Within PET-OMat-S (machine-learned potential), Heusler Co2MnGa in Fm-3m (+1.2% biaxial strain in the (001) plane) is found to have an energy relative to the unstrained cell of 2.612 meV/atom and a mean in-plane stress, positive in tension of 2.959 GPa.
Within PET-OMAD-S (machine-learned potential), Cu2CdSiSe2Te2 in C2, no. 5 (under uniaxial strain of -3% in the [001] direction, other dimensions fixed) is found to have an energy relative to the unstrained cell of 5.618 meV/atom and a uniaxial stress, positive in tension of -2.480 GPa.
Within PET-OMat-S (machine-learned potential), GaIn5As3Sb3 in Pmm2 (+3.6% uniaxial strain along [100]) is found to have an energy relative to the unstrained cell of 7.261 meV/atom and a uniaxial stress, positive in tension of 2.019 GPa.
Within PBEsol, Mg2Hg3Zn2Te7 in R3m, no. 160 (biaxial ε_∥ = -2.25%, (10-10) plane) is found to have an energy relative to the unstrained cell of 6.946 meV/atom and a mean in-plane stress, positive in tension of -1.520 GPa.
LiCaCl3 in Cmc21, no. 36 (applied [001]–[010] shear of +1.12%) was studied in r2SCAN+D3(BJ), where its energy relative to the unstrained cell equals 0.179 meV/atom and its shear stress equals 0.180 GPa.
UCuAs2 in P4/nmm, no. 129 (+1.5% equibiaxial strain in (001), other strain components zero) was studied in MACE-MPA-0 (machine-learned potential), where its energy relative to the unstrained cell equals 5.714 meV/atom and its mean in-plane stress, positive in tension equals 3.141 GPa.
Within PET-OMAD-S (machine-learned potential), CdNb2O6 in C2/m, no. 12 (biaxial ε_∥ = -1.2%, (001) plane) is found to have an energy relative to the unstrained cell of 2.678 meV/atom and a mean in-plane stress, positive in tension of -2.650 GPa.
Nb3AlN2 in P63/mmc, no. 194 (biaxial ε_∥ = -3%, (0001) plane) was studied in SevenNet-0 (machine-learned potential), where its energy relative to the unstrained cell equals 3.393 meV/atom and its mean in-plane stress, positive in tension equals -1.562 GPa.
Within EAM (force field), Ti2W5 in C2/m, no. 12 (uniaxial strain ε = +0.8% along [010]) is found to have an energy relative to the unstrained cell of 0.917 meV/atom and a uniaxial stress, positive in tension of 2.261 GPa.
Within BKS (force field), moganite (SiO2) in C2/c, no. 15 (+1.6% equibiaxial strain in (010), other strain components zero) (remark: doubtful) is found to have an energy relative to the unstrained cell of 4.017 meV/atom and a mean in-plane stress, positive in tension of 3.270 GPa.
3R-CuGaO2 (uniaxial strain ε = +1.5% along [11-20]) was studied in PBEsol, where its energy relative to the unstrained cell equals 1.370 meV/atom and its uniaxial stress, positive in tension equals 2.863 GPa.
SnGeBi4Te8 in Cm (-1.5% uniaxial strain along [010]) was studied in r2SCAN+D3(BJ), where its energy relative to the unstrained cell equals 1.242 meV/atom and its uniaxial stress, positive in tension equals -0.777 GPa.
ReAu3Cu in C2/c (-2% biaxial strain in the (100) plane) was studied in MACE-MPA-0 (machine-learned potential), where its energy relative to the unstrained cell equals 11.39 meV/atom and its mean in-plane stress, positive in tension equals -5.941 GPa.
Within PET-OMAD-S (machine-learned potential), luzonite (Cu3AsS4) (biaxial ε_∥ = +2.4%, (100) plane) is found to have an energy relative to the unstrained cell of 4.935 meV/atom and a mean in-plane stress, positive in tension of 1.835 GPa.
ordered Hf0.5Zr0.5N in C2/m, no. 12 (biaxial ε_∥ = +1%, (001) plane) was studied in PET-OMAD-S (machine-learned potential), where its energy relative to the unstrained cell equals 3.210 meV/atom and its mean in-plane stress, positive in tension equals 4.343 GPa.
B7As3Sb4 in R3, no. 146 (biaxial ε_∥ = -1.2%, (0001) plane) was studied in PET-OMat-S (machine-learned potential), where its energy relative to the unstrained cell equals 4.175 meV/atom and its mean in-plane stress, positive in tension equals -3.481 GPa.
RhSnTe in P21/c (+1.5% biaxial strain in the (010) plane) was studied in r2SCAN, where its energy relative to the unstrained cell equals 6.049 meV/atom and its mean in-plane stress, positive in tension equals 2.860 GPa.
Within r2SCAN+rVV10, Pb3STeSe in C2/m (+2.4% biaxial strain in the (100) plane, other dimensions held) is found to have an energy relative to the unstrained cell of 11.29 meV/atom and a mean in-plane stress, positive in tension of 2.381 GPa.
Within r2SCAN, Cd4ZnHgSe5Te in Cm, no. 8 (uniaxial strain ε = +1.5% along [001]) is found to have an energy relative to the unstrained cell of 0.784 meV/atom and a uniaxial stress, positive in tension of 0.614 GPa.
Within PET-OMAD-S+D3(BJ) (machine-learned potential), BN in F-43m (+3.6% shear strain between [110] and [001]) is found to have an energy relative to the unstrained cell of 9.754 meV/atom and a shear stress of 15.47 GPa.
In7P3As3Sb in Imm2, no. 44 (applied [100]–[001] shear of +1.12%) was studied in GFN1-xTB (tight binding), where its energy relative to the unstrained cell equals -3.528 meV/atom and its shear stress equals 0.121 GPa.
Li2MgNi3H9 in P-3m1, no. 164 (biaxial ε_∥ = -1.5%, (0001) plane) was studied in PET-OMat-S (machine-learned potential), where its energy relative to the unstrained cell equals 1.953 meV/atom and its mean in-plane stress, positive in tension equals -2.910 GPa.
Ag2Cu2Al in Imm2, no. 44 (uniaxial strain ε = -3% along [100]) was studied in r2SCAN (remark: doubtful), where its energy relative to the unstrained cell equals 2.063 meV/atom.
Within r2SCAN, antiperovskite Sr3GeO in Pnma, no. 62 (uniaxial strain ε = +2.4% along [010]) is found to have an energy relative to the unstrained cell of 3.795 meV/atom and a uniaxial stress, positive in tension of 1.963 GPa.